- KNa2AuO2 (#58): r2SCAN vibrational free energy (50 K) 41 meV/atom, vibrational free energy (100 K) 37 meV/atom, vibrational free energy (200 K) 19 meV/atom, vibrational free energy (298 K) -8 meV/atom, vibrational free energy (600 K) -132 meV/atom, vibrational free energy (1000 K) -355 meV/atom